Computed values

According to r²SCAN, the (110) surface of half-Heusler HfNiSn (F-43m) (no spin) has a surface energy of 2.11 J/m2.
At the r²SCAN level, the (1 1 1) face of RuIn2 (Fm-3m, #225) shows a surface energy of 0.99 J/m2.
At the r²SCAN level, the (111) surface of Al5O3N3 (Pmm2) (remark: may be polar) shows a surface energy of 2.45 J/m2.
At the r²SCAN level, the (1 3 1) face of CaLaGe3 (Cmcm, #63) shows a surface energy of 0.58 J/m2.
At the r²SCAN level, the (1 -1 0) face of In8Cr(PF6)7F6 (P1, #1) (remark: perhaps lowered by a distortion) shows a surface energy of 0.12 J/m2.
According to r²SCAN, the (1 1 2) face of Al2CS (I-42d, #122) has a surface energy of 1.57 J/m2.
According to r²SCAN, the (2 1 1) face of BiPtSe (P2_13, #198) has a surface energy of 0.59 J/m2.
At the r²SCAN level, the (1 1 2) face of MnAl3 (I4/mmm, #139) shows a surface energy of 0.91 J/m2.
At the r²SCAN level, the (10-14) face of YNiP (P6_3/mmc, #194) (no spin) shows a surface energy of 1.44 J/m2.
According to r²SCAN, the (1 1 2) face of Ba24CrSi7O40 (I-4m2, #119) has a surface energy of 0.79 J/m2.
According to PBEsol, the (2 0 -1) face of La3CoGe3 (C2/m, #12) (no spin) has a surface energy of 0.65 J/m2.
According to r2SCAN+rVV10, the (0 1 0) face of Cs2TeOF4 (Cmcm, #63) has a surface energy of 0.18 J/m2.
At the r²SCAN level, the (10-11) face of Hg5SeS4 (R3m, #160) shows a surface energy of 0.28 J/m2.
According to r²SCAN, the (2 1 3) face of Mn5B3 (I4/mcm, #140) has a surface energy of 2.55 J/m2.
At the r2SCAN+rVV10 level, the (1 2 1) face of Tl5Nb2S4Br9 (Immm, #71) shows a surface energy of 0.27 J/m2.
According to r²SCAN, the (110) surface of Ba4Bi3 (I-43d) has a surface energy of 0.44 J/m2.
According to r²SCAN, the (1 0 0) face of Sc2Zn2In (P4/mbm, #127) has a surface energy of 1.45 J/m2.
According to r²SCAN, the (111) surface of Sr2PdSn6 (Cmce) has a surface energy of 0.69 J/m2.
At the r²SCAN level, the (1 0 1) face of NbMoN2 (Pmmn, #59) shows a surface energy of 2.04 J/m2.
According to r2SCAN+rVV10, the (1 1 0) face of Cu3VTe2Se2 (Cmm2, #35) (remark: may be polar) has a surface energy of 0.69 J/m2.
At the r2SCAN+rVV10 level, the (2 1 1) face of RaTaO2N (P4/mmm, #123) shows a surface energy of 1.19 J/m2.
According to r2SCAN+rVV10, the (1 -1 0) face of Ag4TeSe2 (P1, #1) (remark: may be polar) has a surface energy of 0.52 J/m2.
At the r²SCAN level, the (01-15) face of Mg3MnNi8 (R3m, #160) shows a surface energy of 1.92 J/m2.
According to RPBE, the (1 0 1) face of Pd2B (Pnnm, #58) has a surface energy of 1.30 J/m2.